Computed values

Formula, Symmetry, Case, Functional, "Mode-averaged relative phonon linewidth ⟨Γ/ω⟩ (MLFF + BTE, 300 K) [%]"
GeO8Pb6, P31c, temperature: 300, "Boltzmann equation in PET-MAD, on a structure that the potential relaxed and DFT didn't", 23.49